When a film of Li3Sb(110) [Fm-3m] on InSb(110) [F-43m] is calculated with r2SCAN+rVV10 with HSE06 band edges, the band offset VBM(Li3Sb) − VBM(InSb) is 0.0395 eV. We ran r2SCAN+rVV10 with HSE06 band edges on a film of PbTiO3(100) [P4mm] on HgI2(001) [P42/nmc] and found that its band offset VBM(PbTiO3) − VBM(HgI2) is 0.143 eV and its band offset CBM(PbTiO3) − CBM(HgI2) is 1.23 eV. We ran r2SCAN+rVV10 with HSE06 band edges on a film of MgAl2O4(100) [Fd-3m] on FeP2(101) [Pnnm] and found that its band offset VBM(MgAl2O4) − VBM(FeP2) is -3.23 eV and its band offset CBM(MgAl2O4) − CBM(FeP2) is 2.43 eV. We ran r2SCAN+rVV10 with HSE06 band edges on a film of MoS2(0001) [P63/mmc] on SiO2(101) [P41212] and found that its band offset VBM(MoS2) − VBM(SiO2) is 3.66 eV and its band offset CBM(MoS2) − CBM(SiO2) is -2.45 eV.